Simulation summary

Calculations on splitting of chemisorbed SiCl3CH3 into adsorbed SiCl2CH3 and a chlorine adatom on Si-terminated MoSi2(112) with the tetragonal structure with harmonic transition-state theory on RPBE//rev-vdW-DF2 yield a log10 of the backward rate constant in s⁻¹ (300 °C, per site at unit coverages) of -6.6 and a log10 of the reaction probability per collision from the gas (300 °C) of -14.8.

With harmonic transition-state theory on RPBE//rev-vdW-DF2, we obtain for the reaction Ti(CH3)2Cp2* → Ti(CH2)(CH3)Cp2* + H* on Si-terminated C54-TiSi2(111) a log10 of the backward rate constant in s⁻¹ (300 °C, per site at unit coverages) of 4.6 and a log10 of the reaction probability per collision from the gas (300 °C) of -15.3.

Calculations on the reaction Al(CH3)Cl2* → AlCl2* + CH3* on Ru(0001) with harmonic transition-state theory on optB88-vdW//rev-vdW-DF2 (remark: the same calculation in rev-vdW-DF2 missed its lab check on barriers; no saddle, as the path falls straight to the products) yield a log10 of the backward rate constant in s⁻¹ (300 °C, per site at unit coverages) of 10.2 and a log10 of the reaction probability per collision from the gas (300 °C) of 0.0.

With harmonic transition-state theory on RPBE//rev-vdW-DF2, we obtain for the reaction H2O* + O* → 2 OH* on Mo(110) precovered with 10.7 O per nm² (1.12 nm² cell) (remark: the layer has a lower arrangement that the search missed) a log10 of the backward rate constant in s⁻¹ (300 °C, per site at unit coverages) of 7.3.

With harmonic transition-state theory on rev-vdW-DF2, we obtain for the reaction Al(CH3)2Br* → Al(CH3)Br* + CH3* on W(110) (remark: this method missed its lab check on barriers; a bond is so stretched that an adsorbate may be little more than its pieces; no saddle, as the path falls straight to the products; a reactant or product has no intact minimum) a log10 of the backward rate constant in s⁻¹ (300 °C, per site at unit coverages) of 8.2.

Calculations on the reaction Cu(hfac)* + H* → Cu* + Hhfac* on Al-terminated θ-CuAl2(001) (Hhfac: hexafluoroacetylacetone (enol), hfac: hexafluoroacetylacetonate) with harmonic transition-state theory on rev-vdW-DF2 (remark: this method missed its lab check on barriers; the surface itself rearranges; a lower path, on which other bonds change too, may exist) yield a log10 of the backward rate constant in s⁻¹ (300 °C, per site at unit coverages) of 4.3.

Calculations on the reaction Si2Cl6* → SiCl2SiCl3* + Cl* on Ni-terminated δ-Ni2Si(100) (axes b < a < c) with harmonic transition-state theory on r2SCAN+rVV10//rev-vdW-DF2 (remark: the same calculation in rev-vdW-DF2 missed its lab check on barriers; a pose with a barely broken bond is lower; the saddle is mainly another motion than the bond's breaking) yield a log10 of the backward rate constant in s⁻¹ (300 °C, per site at unit coverages) of -5.4.

With harmonic transition-state theory on RPBE//rev-vdW-DF2, we obtain for Zn(C2H5)(acac)* → Zn(C2H5)* + acac* on Rh(111) (acac: acetylacetonate) a log10 of the backward rate constant in s⁻¹ (300 °C, per site at unit coverages) of 9.6 and a log10 of the reaction probability per collision from the gas (300 °C) of -8.6.

Calculations on the N2H4* + Cl* → NH2NH* + HCl* step on the (111) surface of Ir with harmonic transition-state theory on optB88-vdW//rev-vdW-DF2 (remark: the same calculation in rev-vdW-DF2 missed its lab check on barriers) yield a log10 of the backward rate constant in s⁻¹ (300 °C, per site at unit coverages) of 10.9.

Calculations on the reaction dmap* → CH3N(CH3)CH2C(CH3)O* + H* on Ni/Si-terminated NiSi(111) precovered with 10.4 O per nm² (1.16 nm² cell, dmap: 1-dimethylamino-2-propoxide) with harmonic transition-state theory on r2SCAN+rVV10//rev-vdW-DF2 (remark: the same calculation in rev-vdW-DF2 missed its lab check on clean surfaces' barriers; the surface itself rearranges; the layer rearranges into a lower form than its reference; the layer has a lower arrangement that the search missed; the search may have missed a lower arrangement of the layer; may include a further rebuilding of the surface; may be too fast, as any rise to the separated fragments isn't counted) yield a log10 of the backward rate constant in s⁻¹ (300 °C, per site at unit coverages) of -2.3.

With harmonic transition-state theory on r2SCAN+rVV10//rev-vdW-DF2, we obtain for the reaction Co(EtCp)* + H* → Co* + EtCpH* on Al/Co-terminated CoAl(110) (EtCpH: 1-ethylcyclopentadiene) (remark: the same calculation in rev-vdW-DF2 missed its lab check on barriers; the energy of spin polarization is rev-vdW-DF2's; the program warned about an electronic state; may be too high, as its change with spin is borrowed; the saddle is only one stage's, and another may be higher; DFT didn't follow the whole path; the slab's lower magnetic state isn't used) a log10 of the backward rate constant in s⁻¹ (300 °C, per site at unit coverages) of 3.2.